Computed values

HSE06 + transition-state theory with r2SCAN prefactors predicts that interstitial H in amorphous InGaZnO4 of low density (5.24 g/cm³) (mean over samples) (remark: a learned potential made the glass; the activation energy is too high, to judge by measurements) has a log10 of the defect's diffusivity in cm²/s (charge +1, at 100 °C) of -17.5, a log10 of the defect's diffusivity in cm²/s (charge +1, at 200 °C) of -14.3, a log10 of the defect's diffusivity in cm²/s (charge +1, at 300 °C) of -12.1 and a log10 of the defect's diffusivity in cm²/s (charge +1, at 400 °C) of -10.7.
HSE06 + transition-state theory with r2SCAN prefactors gives H interstitial in amorphous In-Mg-O (In:Mg = 5:1) (sample #3, 145 atoms) (remark: a learned potential made the glass; the activation energy is too high, to judge by measurements on In-Ga-Zn oxides) a log10 of the defect's diffusivity in cm²/s (charge +1, at 100 °C) of -18.5, a log10 of the defect's diffusivity in cm²/s (charge +1, at 200 °C) of -14.9, a log10 of the defect's diffusivity in cm²/s (charge +1, at 300 °C) of -12.5 and a log10 of the defect's diffusivity in cm²/s (charge +1, at 400 °C) of -10.8.
HISS + transition-state theory with r2SCAN prefactors gives H interstitial in amorphous In-W-O (In:W = 5:1) (sample #2, 165 atoms) (remark: a learned potential made the glass; the activation energy is too high, to judge by measurements on In-Ga-Zn oxides) a log10 of the defect's diffusivity in cm²/s (at 100 °C, Fermi level at the conduction band minimum, with trapping at charge -1) of -23.3, a log10 of the defect's diffusivity in cm²/s (at 200 °C, Fermi level at the conduction band minimum, with trapping at charge -1) of -18.6, a log10 of the defect's diffusivity in cm²/s (at 300 °C, Fermi level at the conduction band minimum, with trapping at charge -1) of -15.6 and a log10 of the defect's diffusivity in cm²/s (at 400 °C, Fermi level at the conduction band minimum, with trapping at charge -1) of -13.5.
HSE06 + transition-state theory with r2SCAN prefactors gives H interstitial in amorphous In-Ga-O (In:Ga = 1:1) (sample #1, 180 atoms) (remark: a learned potential made the glass; the activation energy is too high, to judge by measurements) a log10 of the defect's diffusivity in cm²/s (charge +1, at 100 °C) of -19.0, a log10 of the defect's diffusivity in cm²/s (charge +1, at 200 °C) of -15.1, a log10 of the defect's diffusivity in cm²/s (charge +1, at 300 °C) of -12.8 and a log10 of the defect's diffusivity in cm²/s (charge +1, at 400 °C) of -11.1.
r2SCAN + transition-state theory gives H_i in a-In-Ga-Zn-O (In:Ga:Zn = 5:1:6) (sample #7, 162 atoms) (remark: a learned potential made the glass; the activation energy is too high, to judge by measurements) a log10 of the defect's diffusivity in cm²/s (at 200 °C, Fermi level at the conduction band minimum, with trapping at charge -1) of -12.9.
HSE06 (relaxed in HSE06) + transition-state theory with r2SCAN prefactors predicts that H_i in a-In-Sn-Zn-O (In:Sn:Zn = 3:1:2) (sample #5, 145 atoms) (remark: a learned potential made the glass; the activation energy is too high, to judge by measurements on In-Ga-Zn oxides) has a log10 of the defect's diffusivity in cm²/s (charge +1, at 100 °C) of -17.7, a log10 of the defect's diffusivity in cm²/s (charge +1, at 200 °C) of -14.5, a log10 of the defect's diffusivity in cm²/s (charge +1, at 300 °C) of -12.5 and a log10 of the defect's diffusivity in cm²/s (charge +1, at 400 °C) of -11.1.